Computed values

Within rev-vdW-DF2, CH₃NH₂/Ru(101̄1) (remark: this method missed its lab check) is found to have an adsorption energy, with more negative values meaning stronger binding of -1.42 eV and a formation energy referenced to gas-phase CH₄, NH₃ and H₂ of -0.39 eV.
Within ωB97X-D3(BJ), gaseous C2F5Cl⁺ (doublet, cation of: chloropentafluoroethane) is found to have a max. Hirshfeld spin on any one C atom of 0.25 and a Hirshfeld ρs(Cl) of 0.15.